crystal & space group & case & theory & E_form of ionized Zr at the CBM [eV] \\
\hline
GeAs4Se7 & P-3m1 & Zr_As & derived from HSE06, and from the study of a defect (r2SCAN+rVV10, against HSE06's band edges) & 0.79 \\